DFT results

When a Br_{Te} center in Ag2CdSiS3Te (space group #8) (1 out of 4) is calculated with AM05 (remark: doubtful), the total magnetic moment per cell is 0.166 Bohr magnetons and the largest local magnetic moment (spin contribution) is 0.032 Bohr magnetons.

When a neutral Na vacancy in Na2AgCl3 (space group I4/mmm) (30-atom cell) is calculated with DFT-LDA (remark: doubtful), the total magnetic moment per cell is 0.001 Bohr magnetons and the largest local magnetic moment (spin contribution) is 0.000 Bohr magnetons.

We ran GGA-PBEsol on a Ga_{Zn} center in Mg2HgZnTe4 (space group #115) (1 out of 4) (remark: doubtful) and found that its total magnetic moment per cell is 0.500 Bohr magnetons and its largest local magnetic moment (spin contribution) is 0.118 Bohr magnetons.

When Li substituting for Mg in wurtzite MgTe (space group P63mc) (25% Li) is calculated with GGA-PBEsol (remark: doubtful), the total magnetic moment per cell is 0.438 Bohr magnetons and the largest local magnetic moment (spin contribution) is 0.179 Bohr magnetons.

We ran DD-r2SCANH on a neutral v_{In} center (site 2 of 3) in In3Al5PAs7 (space group #6) (32-atom host supercell) (remark: doubtful) and found that its total magnetic moment per cell is 0.500 Bohr magnetons and its largest local magnetic moment (spin contribution) is 0.125 Bohr magnetons.

We ran GGA-PBEsol on a neutral Te vacancy (next to 3 Zr) in a sheet of Zr2VTe6 (27-atom cell) (remark: doubtful) and found that its total magnetic moment per cell is 5.236 Bohr magnetons.

We ran GGA-PBEsol on a Rh_{Al} center in chalcopyrite AgAlS2 (1 out of 8) and found that its total magnetic moment per cell is 2 Bohr magnetons and its largest local magnetic moment (spin contribution) is 0.891 Bohr magnetons.

We ran GGA-PBEsol on Pd substituting for Cu (site 1 of 2) in Cu3PS4 (space group Pmn21) (1 in 12) (remark: doubtful: the moment doesn't fit the electron count, so bands are partly filled on this k-mesh) and found that its total magnetic moment per cell is 0.690 Bohr magnetons and its largest local magnetic moment (spin contribution) is 0.171 Bohr magnetons.